DFT results

## TiPdSi (Pnma, no. 62), (1 1 2) surface plane
r2SCAN results
surface energy: 2.03 J/m^2

## Si$_2$Se (Cmcm, no. 63), (0 1 0) surface plane
r2SCAN results
IP: 4.86 eV

## La$_3$Pb$_2$Br$_2$ (P$\bar{3}$m1, no. 164), ISPIN = 1
r2SCAN+rVV10 results
heat of formation: -1.31 eV per atom

## Cd$_3$SiO$_5$ (P$\bar{4}$3m, no. 215)
r2SCAN results
mass density: 6.35 g/cm^3
energy relative to the most stable decomposition products: 89 meV atom⁻¹
cohesion energy: 4.23 eV per atom

## GeSiSe3 (C2/m)
optB86b-vdW results
heat of formation: -0.29 eV per atom

## α-MnMoO4 (C2/m)
r2SCAN+U+rVV10 results
mass density: 4.19 g/cm^3
energy relative to the most stable decomposition products: 48 meV atom⁻¹
measured: density 4.05 g/cm³ (α, 297 K, pycnometry)

## MnCu$_4$Sn (F$\bar{4}$3m, no. 216), (1 0 0) surface plane
r2SCAN results
workfunction: 4.01 eV

## RbTl$_2$Bi (Fm$\bar{3}$m, no. 225)
r2SCAN+rVV10 results
mass density: 8.72 g/cm^3
energy relative to the most stable decomposition products: 46 meV atom⁻¹
cohesion energy: 2.25 eV per atom

## Li$_2$ZnGeO$_4$ (Pc, no. 7)
r2SCAN results
mass density: 4.16 g/cm^3
energy relative to the most stable decomposition products: -35 meV atom⁻¹
cohesion energy: 4.53 eV per atom

## wurtzite LiCl, start: r²SCAN
GW (G0W0@r2SCAN) results
computed energy gap: 9.38 eV
measured: LiCl (NaCl structure, Fm-3m): band gap 9.5 eV (approximate value)

## Sc$_2$OTe$_2$ (C2/m, no. 12)
diffusion Monte Carlo on cohesion (with LDA's fixed nodes, against r2SCAN) results
diffusion Monte Carlo correction to the cohesive energy: -0.10 eV per atom

## Mg$_2$Co$_5$GeB$_2$ (P4/mbm, no. 127)
r2SCAN+DMFT at 600 K with a fixed double counting, paramagnetic results
charge gap of the paramagnetic DMFT solution: 0.0 eV
DMFT mass renormalization: 1.33
instantaneous on-site magnetic moment m$_{inst}$ (DMFT): 1.325 Bohr magnetons
long-time local moment from DMFT: 0.09 Bohr magnetons

## C15b Laves phase MgCu$_4$Sn
the RPA on formation and cohesion (on r2SCAN's orbitals) results
remark: from white Sn
ΔE$_f$^RPA: -0.174 eV per atom

## Ba$_6$Ca$_7$H$_{26}$ (C2/m, no. 12)
the RPA on formation and cohesion (on r2SCAN's orbitals) results
cohesive energy E$_{coh}$ from ACFDT-RPA: 2.65 eV per atom
ΔE$_f$^RPA: -0.54 eV per atom

## FeNi$_3$Al$_2$ (P$\bar{3}$m1, no. 164)
r2SCAN results
mean atomic volume: 11.6 A^3/atom

## La$_2$NiGa$_{10}$ (I4/mmm, no. 139)
r2SCAN results
mean atomic volume: 18.9 A^3/atom